zincblende GeSi, Ga atom occupying a Si lattice site; HSE (remark: not checked against measurements); maximum stable charge state, q$_{max}$ 0.00 e; lowest stable charge state -1 e
alpha-dibismuth tritelluride, Cr atom occupying a Bi lattice site; DD-RSH-CAM (remark: this method missed its lab check); maximum stable charge state, q$_{max}$ 0.00 e; lowest stable charge state -1 e
γ-InSe (R3m), interstitial Mg; HSE (remark: a lower state may be missing; a further charge may be stable; this method missed its lab check); maximum stable charge state, q$_{max}$ 2 e; lowest stable charge state 0.00 e
m-hafnium(IV) oxide, Sr atom occupying a Hf lattice site; DD-RSH-CAM; maximum stable charge state, q$_{max}$ 2 e; lowest stable charge state -2 e
hafnium zirconate (#2), Er atom occupying a Zr lattice site, alloy with an ordered atomic arrangement; r2SCAN with HSE06 band edges (remark: this method missed its lab check); maximum stable charge state, q$_{max}$ 1 e; lowest stable charge state -1 e
t-zirconium(IV) oxide, Sc atom occupying a Zr lattice site; DD-RSH-CAM (remark: this method missed its lab check); maximum stable charge state, q$_{max}$ 1 e; lowest stable charge state -1 e
4H-carborundum, Pt in an interstitial position; r2SCAN with HSE06 band edges (remark: a lower state may be missing; a further charge may be stable); maximum stable charge state, q$_{max}$ 2 e; lowest stable charge state 0.00 e
2H-moly disulfide, Ga atom occupying a Mo lattice site; HSE (remark: not checked against measurements); maximum stable charge state, q$_{max}$ 0.00 e
bixbyite yttrium sesquioxide, F in an interstitial position; r2SCAN with HSE06 band edges (remark: a lower state may be missing; the guest may have taken a host atom's site; a further charge may be stable); maximum stable charge state, q$_{max}$ 1 e
cristobalite-like germanium(IV) selenide (#122), F in an interstitial position; r2SCAN+rVV10 with HSE06 band edges (remark: a lower state may be missing); maximum stable charge state, q$_{max}$ 1 e; lowest stable charge state -1 e
A-type lanthanum sesquioxide, Br atom occupying an O lattice site, 1a site, nearest neighbours 6 La + 6 O, d$_{avg}$ = 2.94 Å; HSE (remark: a lower state may be missing; a further charge may be stable; this method missed its lab check); maximum stable charge state, q$_{max}$ 1 e
Al$_7$GaN$_8$ (#8), H atom occupying a N lattice site, ordered alloy, Wyckoff 4b, NN: 3 Al + 1 Ga, d$_{avg}$ = 1.90 Å; HSE; maximum stable charge state, q$_{max}$ 2 e
corundum-type gallium sesquioxide, Cu in an interstitial position; HSE (remark: a further charge may be stable; a lower state may be missing; this method missed its lab check); maximum stable charge state, q$_{max}$ 3 e; lowest stable charge state 0.00 e
bixbyite In2O3 (Ia-3), Pd on In's site, on the 8a site with 6 O neighbours at a mean 2.18 Å; r2SCAN with HSE06 band edges (remark: a further charge may be stable); maximum stable charge state, q$_{max}$ 1 e; lowest stable charge state 0.00 e
rutile titanium(IV) oxide (#136), Cr in an interstitial position; DD-RSH-CAM (remark: a lower state may be missing; a further charge may be stable; this method missed its lab check); maximum stable charge state, q$_{max}$ 6 e; lowest stable charge state 0.00 e
tetraboron carbide (#8), As in an interstitial position; HSE (remark: a lower state may be missing; a charge may not be stable; a further charge may be stable; the guest may have taken a host atom's site; this method missed its lab check); maximum stable charge state, q$_{max}$ 3 e
zincblende zinc telluride, P atom occupying a Zn lattice site; DD-RSH-CAM; maximum stable charge state, q$_{max}$ 1 e; lowest stable charge state -3 e
Al$_7$InN$_8$ (#8), Si in an interstitial position, alloy with an ordered atomic arrangement; HSE (remark: a lower state may be missing; the guest may have taken a host atom's site; this method missed its lab check); maximum stable charge state, q$_{max}$ 4 e
ferroelectric lithium metaniobate, Al in an interstitial position; HSE (remark: a lower state may be missing; the guest may have taken a host atom's site; a further charge may be stable; this method missed its lab check); maximum stable charge state, q$_{max}$ 3 e
cubic gallium(III) antimonide, La atom occupying a Ga lattice site; HSE (remark: a charge may not be stable); maximum stable charge state, q$_{max}$ 2 e; lowest stable charge state 0.00 e
β-Si3N4 (P63/m), interstitial B; DD-RSH-CAM (remark: a lower state may be missing; this method missed its lab check); maximum stable charge state, q$_{max}$ 3 e; lowest stable charge state -3 e
zincblende indium monophosphide (#216), Pt atom occupying an In lattice site; HSE; maximum stable charge state, q$_{max}$ 1 e
antiferroelectric lead(II) zirconate, Mg atom occupying a Zr lattice site; HSE (remark: a further charge may be stable); maximum stable charge state, q$_{max}$ 0.00 e; lowest stable charge state -2 e
single Ti adatom on a freestanding 1T-ZrS$_2$ monolayer; dielectric-dependent range-separated hybrid r2SCAN (remark: a further charge may be stable); highest thermodynamically stable charge state 2 e; most negative stable charge state -2 e
rhombohedral diantimony tritelluride, Ge atom occupying a Sb lattice site; DD-RSH-CAM (remark: this method missed its lab check); maximum stable charge state, q$_{max}$ 0.00 e; lowest stable charge state -1 e
tetragonal barium metatitanate, Sb atom occupying a Ti lattice site; HSE (remark: the perfect host is probably unstable at 0 K; this method missed its lab check); maximum stable charge state, q$_{max}$ 1 e
ZnInGaO4 (R3m), interstitial K; HSE (remark: a lower state may be missing; this method missed its lab check); maximum stable charge state, q$_{max}$ 1 e; lowest stable charge state 0.00 e
B3 aluminum monophosphide, Co in an interstitial position; HSE (remark: a lower state may be missing; a charge may not be stable; this method missed its lab check); maximum stable charge state, q$_{max}$ 2 e
2H-tungsten(IV) selenide (#194), Si atom occupying a Se lattice site; HSE; maximum stable charge state, q$_{max}$ 0.00 e
monoclinic diarsenic triselenide (#14), W in an interstitial position; DD-RSH-CAM (remark: a lower state may be missing; a further charge may be stable; this method missed its lab check); maximum stable charge state, q$_{max}$ 3 e; lowest stable charge state -2 e
AlIn$_3$As$_4$ (#215), Cl atom occupying an As lattice site, alloy with an ordered atomic arrangement; DD-RSH-CAM; maximum stable charge state, q$_{max}$ 2 e; lowest stable charge state 0.00 e
rhombohedral perovskite lanthanum aluminium oxide, Na in an interstitial position; r2SCAN with HSE06 band edges (remark: a lower state may be missing; a further charge may be stable); maximum stable charge state, q$_{max}$ 1 e; lowest stable charge state 0.00 e